First-principles data

| crystal | symmetry | functional | total magnetic moment per atom [μB per atom] |
|---|---|---|---|
| CaLaYO$_{4}$ | Pnma | r²SCAN | 0.0 |